First-principles data

We ran r2SCAN+rVV10 on Tl2Cu2Hf3Se8 (C2/m) and found that its electron occupation of the 6s subshell per thallium atom is 1.9, its occupied Tl 6s band center relative to the valence band maximum is -4.93 eV, its electron occupation of the 6p subshell per thallium atom is 1.0, its electron occupation of the 3d subshell per copper atom is 9.7, its occupied Cu 3d band center relative to the valence band maximum is -2.51 eV and its electron occupation of the 5d subshell per hafnium atom is 2.7.

We ran r²SCAN on La6Co2In (Immm) and found that its electron occupation of the 5s subshell per indium atom is 1.2, its centre of gravity of the occupied In 5s states with respect to the Fermi energy is -5.41 eV, its electron occupation of the 5p subshell per indium atom is 2.1 and its centre of gravity of the occupied In 5p states with respect to the Fermi energy is -1.38 eV.